Calculated properties

Compound & Space group & System & Method & Remark & Result & lab value \\
\hline
Hg$_8$Cd$_7$PdO$_{16}$ & P$\bar{1}$ & non-spin-polarized & DFT-HSE06 & - & density 8.66 g/cm³ & - \\
CaHf$_2$GeO$_7$ & Cmcm & O interstitial (O$_\text{i}$) & the study of a defect (r2SCAN, against HSE06's band edges) & - & defect formation enthalpy at mid-gap E$_F$ under the growth conditions most favourable to the defect 2.71 eV; interstitial formation energy at mid-gap (elemental reference) 1.61 eV & - \\
MoFeAs$_2$ & P2$_1$/m & - & DFT-r2SCAN & - & volume per atom 15.6 Å³/atom & - \\
Eu$_4$MgC$_3$P$_2$ & I$\bar{4}$m2 & - & DFT-r2SCAN & - & volume per atom 20.5 Å³/atom & - \\
epsilon-bismuth oxide & - & - & DFT-PBEsol & - & density 8.79 g/cm³; energy relative to competing phases 28 meV/atom & Bi2O3 (P21/c): density = 9.33 g/cm³ (296.45 K) \\
InGeAsS & P6$_3$mc & - & r2SCAN+rVV10 & - & calculated minimum direct band gap 0.99 eV & - \\
Zr$_6$Al$_4$N$_3$ & Cmcm & - & DFT-r2SCAN & - & formation energy -1.14 eV atom⁻¹ & - \\
GeSeS & P21/c & - & r2SCAN+rVV10 & - & incompressibility 14 GPa & - \\
Th3Tl5 & Cmcm & (110) surface & r2SCAN+rVV10 & - & surface formation energy 1.17 J m⁻² & - \\
CdZn2Sn3N6 & P21 & - & r2SCAN+rVV10 & - & volume per atom 14.0 Å³/atom & - \\
Bi$_7$Cu$_8$Ga(P$_2$Se$_6$)$_8$ & C2 & - & HSE06+D3 & - & density 5.68 g/cm³ & - \\
Sr$_2$PtO$_4$ & Pbca & (001) surface plane & DFT-r2SCAN & - & surface formation energy 0.67 J m⁻² & - \\
zirconium disulfide (ZrS$_2$) & P2$_1$/m & (001) surface plane & r2SCAN+rVV10 & - & surface formation energy 0.17 J m⁻² & - \\
pyrochlore La$_2$Ir$_2$O$_7$ & - & - & DFT-r2SCAN & the magnetic order is undecided & magnetization 0.00 T; absolute spin polarisation at the Fermi level 0.00 %; FM stabilisation energy against the most favourable competing order -3 meV per magnetic atom & - \\
ScInTe$_2$ & R$\bar{3}$m & H interstitial (H$_\text{i}$) & DFT-r2SCAN & - & single-atom hydrogen binding energy in the host -0.86 eV; volume change on inserting one H atom 15.7 Å3; M$_{tot}$(host cell + one H atom) − M$_{tot}$(host cell) 0.00 μ_B & - \\
KIn$_4$ & I4/mmm & (110) surface plane & DFT-r2SCAN & - & surface formation energy 0.53 J m⁻² & - \\
Cs$_4$Bi$_2$O$_5$ & P2$_1$/m & - & DFT-HSE06 & - & calculated VBM–CBM gap 3.26 eV & - \\
α-lanthanum dicarbide & - & (110) surface plane & r2SCAN+rVV10 & - & surface formation energy 0.83 J m⁻² & - \\
NaYSiO4 & Pnma & (010) surface & DFT-r2SCAN & - & ionisation energy 5.72 eV & - \\
NbGaGe & Fdd2 & (110) surface plane & DFT-r2SCAN & - & work function φ 4.42 eV & - \\
Tl$_{11}$CuPa$_4$F$_{32}$ & C2 & - & PBE0 & - & magnetic moment per atom 0.00 μB/atom & - \\
La2SnO & Cmcm & (150) surface & DFT-r2SCAN & - & surface formation energy 0.77 J m⁻² & - \\
Cs$_3$Pb$_4$CuF$_{12}$ & I$\bar{4}$2m & - & DFT-HSE06 & - & formation energy -2.35 eV atom⁻¹ & - \\
TlCo$_3$O$_6$ & Cmcm & - & DFT-r2SCAN & - & incompressibility 100 GPa & - \\
V2W3O12 & Cmm2 & - & DFT-r2SCAN & the magnetic order is undecided & largest site-resolved magnetic moment 1.59 μ_B; magnetization 0.00 T; absolute spin polarisation at the Fermi level 0.00 %; FM stabilisation energy against the most favourable competing order -2 meV per magnetic atom & - \\
LiMg$_{14}$Ni$_4$TcO$_{20}$ & P2$_1$/m & - & r2SCAN+U & - & formation energy -2.54 eV atom⁻¹ & - \\
Ag$_3$Zn & P$\bar{6}$m2 & - & DFT-r2SCAN & - & volume per atom 16.6 Å³/atom & - \\
Tc$_3$NiPd$_2$ & P6$_3$/mmc & - & DFT-r2SCAN & - & modulus of rigidity (G) 102 GPa; modulus of elasticity in tension 270 GPa & - \\
BiRe2O6 & C2/c & (100) surface & DFT-r2SCAN & on (100), O next to Bi, H to O & E$_a$(H$_2$O* dissociation, r2SCAN) 0.25 eV; E$_{TS}$ for H$_2$O dissociation in r2SCAN -0.53 eV & - \\
Bi$_2$GeS$_4$ & R$\bar{3}$m & - & HSE06+D3 & - & volume per atom 23.1 Å³/atom & - \\
LiGaNb2Se4Cl3 & R3 & - & optB86b-vdW & - & density 4.32 g/cm³; energy relative to competing phases 45 meV/atom; Fermi-level density of states 0.28 per eV per atom & - \\
Al2Te3 & P-3m1 & (0001) surface & r2SCAN+rVV10 & - & ionisation energy 5.10 eV & - \\